- SiGe (F-43m) with a substitutional vanadium concentration of 1.5×10²¹ cm⁻³ (6.25% of the germanium sublattice), ordered alloy, periodically repeated neutral dopants, lattice constants fixed at the undoped r2SCAN values, no SOC: HSE06 on r2SCAN geometries (remark: not checked against measurements; its carriers are neither clearly free nor bound; the valence band edge is ill-defined) mean energy of the majority-spin V d level in the valence band relative to the VBM -1.05 eV, bottom of the majority-spin V d level in the valence band (above the valence band edge) -1.08 eV, top of the V d level in the VB, majority spin, relative to the VBM -1.03 eV, majority-spin V d-level occupancy in the VB 100 %, share on V of the majority-spin V d level in the valence band 40 %